First-principles data

1. C2N2S2 (space group P212121): MN12-SX theoretical electronic band gap 3.81 eV
2. BaCaO6Ti2 (space group Pmm2), constrained to the BaSrTi2O6 lattice: hybrid DFT (HSE06) theoretical electronic band gap 3.79 eV
3. BaSeSr3Te3 (space group Amm2), +2% biaxial strain in (010), no Poisson relaxation: hybrid DFT (HSE06) theoretical electronic band gap 2.55 eV
4. AgGaSe2 (space group P-4m2): r2SCAN0 theoretical electronic band gap 1.93 eV [lab value: AgGaSe2 (chalcopyrite, I-42d): band gap 1.8 eV (298 K)]
5. MoCo4Al5 (space group P4/mmm): WC theoretical electronic band gap 0.00 eV
6. TiTaSTe3 (space group P3m1), on the lattice of ZrTaSTe3: HSE06+D3(BJ) theoretical electronic band gap 0.00 eV
7. AgAl2Pd6 (space group Fmmm), constrained to the Pd6CuAl2 lattice: hybrid DFT (HSE06) theoretical electronic band gap 0.00 eV
8. P9S2Se4 (space group P-1), constrained to the As9Se4S2 lattice: AM05 theoretical electronic band gap 0.00 eV
9. GaB5N4P2 (space group P-6m2): hybrid DFT (HSE06) theoretical electronic band gap 1.42 eV
10. Al4CuIr5 (space group P4/mmm), under biaxial strain of -1.5% in the (001) plane: hybrid DFT (HSE06) theoretical electronic band gap 0.00 eV
11. FeNb3Ru2Ti6 (space group Cmmm), -1.5% uniaxial deformation along [100]: hybrid DFT (HSE06) theoretical electronic band gap 0.00 eV
12. Hf5TaVC3 (space group P3m1): r2SCAN+rVV10 theoretical electronic band gap 0.00 eV
13. Al7P6Sb (space group Cm): hybrid DFT (HSE06) theoretical electronic band gap 1.21 eV
14. MgCdHg4Se2Te4 (space group C2): DD-RSH-CAM theoretical electronic band gap 2.09 eV
15. FLuS (space group R-3m), applied [0001]–[11-20] shear of +3.38%: DD-PBE0 theoretical electronic band gap 3.81 eV
16. Fe2Mg3Y4 (space group P2/m): DFT (LDA) theoretical electronic band gap 0.00 eV
17. C16F8I2 (space group P21/c), at 2 GPa: HSE06+D3(BJ) theoretical electronic band gap 2.77 eV
18. TiPd2 (space group I4/mmm): HSE12s theoretical electronic band gap 0.00 eV
19. Be2CdSe3 (space group Cc), constrained to the Be2ZnSe3 lattice: hybrid DFT (HSE06) theoretical electronic band gap 3.37 eV
20. C5H12Te4 (space group I-4): DD-RSH-CAM theoretical electronic band gap 4.28 eV
21. CoIn5La (space group P4/mmm), applied [100]–[001] shear of +2.25%: hybrid DFT (HSE06) theoretical electronic band gap 0.00 eV
22. CoGeNi3Si3 (space group R3): DFT (r2SCAN) theoretical electronic band gap 0.00 eV
23. CoNb2 (space group P-3m1): PBEsol+SOC theoretical electronic band gap 0.00 eV
24. BaMn2Sn2 (space group I4/mmm): HSE12 theoretical electronic band gap 0.00 eV
25. Cd5Se4Te4Zn3 (space group Cm): TPSS theoretical electronic band gap 0.37 eV
26. B4N2PSb (space group R3m): r2SCAN+rVV10 theoretical electronic band gap 0.00 eV
27. O2Y2Zr (space group I4/mmm): DFT-PBEsol theoretical electronic band gap 0.00 eV
28. Ag3O4V (space group Imm2): r2SCANh theoretical electronic band gap 1.49 eV
29. Fe3Co4Ge2 (space group P-3m1): hybrid DFT (HSE06) theoretical electronic band gap 0.00 eV
30. Mg4NiRhPt2Sb4 (space group I222): HISS theoretical electronic band gap 0.00 eV
31. AsBi4GaIn4 (space group R3m): rMS-RPBEl theoretical electronic band gap 0.00 eV
32. Ni2SiO4 (space group Fd-3m): DD-RSH-CAM theoretical electronic band gap 6.17 eV